| compound | system | functional | remark | molecular adsorption energy (negative if bound) [eV] |
|---|---|---|---|---|
| clean (110) facet of W | Si2Cl6 adsorbed on a full inhibitor layer of butanethiol (bound by BuSH → C4H9S* + ½ H2; 6.1 per nm²), less one molecule per cell,, A = 1.48 nm² per cell | r²SCAN+rVV10 | not checked against measurements; the reference layer relaxed to a lower form | -0.56 |
| a-HfO₂ with a surface OH coverage of 6.7 per nm² | trimethylgallium adsorbed on a full inhibitor layer of butanethiol (bound by BuSH + OH* → C4H9S* + H2O; 3.3 per nm²), A = 1.19 nm² per cell | optB88-vdW//r²SCAN+rVV10 | not checked against measurements; one patch of a glass that a learned potential made | -1.03 |
| amorphous SiO2 with 4.1 OH per nm² | bis(ethylcyclopentadienyl)ruthenium adsorbed on a full inhibitor layer of (tert-butyl)(dimethylamino)dimethylsilane (bound by SiMe2(tBu)(NMe2) + H* → SiC6H15* + C2H7N; 2.1 per nm²), 1.45 nm² cell | optB88-vdW//r²SCAN+rVV10 | not checked against measurements; one patch of a glass that a learned potential made; the slab has a lower form | -1.13 |
| TiN(111), with a full layer of O in the places of the next N, and H on one O in three, carrying the product of O-H* + Ru(EtCp)2 → O-Ru(EtCp)* + EtCpH | H2 adsorbed, A = 0.93 nm² per cell | rev-vdW-DF2//r²SCAN+rVV10 | not checked against measurements; the precursor's own reaction is doubtful; the reference surface relaxed to a lower form | -0.11 |
| amorphous Al2O3 with 7.2 OH per nm² | MoO2Cl2 adsorbed on a full inhibitor layer of (dimethylamino)dimethyl(3,3,3-trifluoropropyl)silane (bound by SiMe2(C2H4CF3)(NMe2) + H* → SiC5H10F3* + C2H7N; 1.8 per nm²), 1.11 nm² cell | HSE06-D3(BJ)//r²SCAN+rVV10 | not checked against measurements; one patch of a glass that a learned potential made; the slab has a lower form | -0.50 |
| clean (111) facet of Cu | bis(ethylcyclopentadienyl)ruthenium adsorbed on a full inhibitor layer of butylsilane (bound by SiH3(nBu) → SiC4H11* + ½ H2; 6.1 per nm²), less one molecule per cell,, A = 1.48 nm² per cell | r²SCAN+rVV10 | not checked against measurements | -0.85 |
| clean (110) facet of Mo | MoCl5 adsorbed on a full inhibitor layer of thiophene (bound by thiophene → C4H4S*; 2.6 per nm²), A = 1.54 nm² per cell | rev-vdW-DF2//r²SCAN+rVV10 | not checked against measurements | -2.07 |
| bare Ru(0001) | HfCl4 adsorbed on a full inhibitor layer of imidazole (bound by imidazole → C3H3N2* + ½ H2; 4.4 per nm²), less one molecule per cell,, 1.57 nm² cell | optB88-vdW//r²SCAN+rVV10 | not checked against measurements | -2.51 |
| H-terminated Si₀.₅Ge₀.₅(100)-(2×1) (one H per dimer atom) | MoOCl4 adsorbed, A = 1.22 nm² per cell | r²SCAN+rVV10 | not checked against measurements; an electron probably moves on adsorption; one random arrangement of the alloy | -0.88 |
| Si(100) (2×1) reconstructed surface with every dimer atom capped by one H | bis(cyclopentadienyl)nickel adsorbed, A = 1.18 nm² per cell | rev-vdW-DF2//r²SCAN+rVV10 | not checked against measurements | -0.48 |
| amorphous WO3 with 4.1 OH per nm² (a model of tungsten's native oxide), carrying the product of O-H* + Ru(acac)2(CO)2 → O-Ru(acac)(CO)2* + Hacac | H2 adsorbed, 1.46 nm² cell | ωB97M-V//r²SCAN+rVV10 | not checked against measurements; one patch of a glass that a learned potential made; the precursor's own reaction is doubtful | -0.11 |